DFT results

KAlSe2 in I-42d, No. 122 by r²SCAN → formation enthalpy -1.30 eV/atom
Na2GeS3 in Cmc2_1, No. 36 by r2SCAN+rVV10 → volume per atom 24.5 Å³/atom
TbNi2B6 in Cmmm, No. 65 by r²SCAN (remark: 4f moments left out) → magnetic moment per atom 0.00 Bohr magnetons per atom
SiO2: α-quartz with 1 N and 3 H added, in charge state +1, structure 71cc8b by PBEsol → ΔE vs. initial structure -0.89 eV
Ba2Pd2H in Amm2, No. 38 by r²SCAN → formation enthalpy -0.51 eV/atom
Zn3SbI3 in R3m, No. 160 by r2SCAN+D4 → magnetic moment per atom 0.00 Bohr magnetons per atom
CoNiGa2Ge in P3m1 by GGA-PBE → formation enthalpy -0.30 eV/atom
Al-doped Si (2×10¹³ cm⁻³) under +0.315% strain by effective-mass theory with HSE06 parameters → ⟨r²⟩^(1/2) 2.49 nm
ZnTiN2 in Pmc2_1, No. 26 by r2SCAN+rVV10 → formation enthalpy -1.10 eV/atom
Tl3ICl2 in P4/mmm, No. 123 by r2SCAN+rVV10 → calculated bandgap 2.08 eV
BaCaSiS4 in Pnma, No. 62 by GGA-PBEsol → calculated bandgap 3.15 eV
tetragonal ZrOS(001) slab in P4/nmm, No. 129 by r²SCAN → E_vac − E_VBM 6.98 eV
Rh2Pt2Au in I4/mmm, No. 139 by r²SCAN → formation enthalpy 0.01 eV/atom
Ba3RhO in Pnma by r2SCAN+rVV10 → formation enthalpy -1.24 eV/atom
Cs2PdP2 in Cmcm, No. 63 by r2SCAN+rVV10 → theoretical density 4.63 g cm⁻³, E_compound − E_competing phases -95 meV per atom, atomisation energy per atom 3.29 eV/atom
YCu3As2 in P-3m1, No. 164 by r²SCAN → volume per atom 16.2 Å³/atom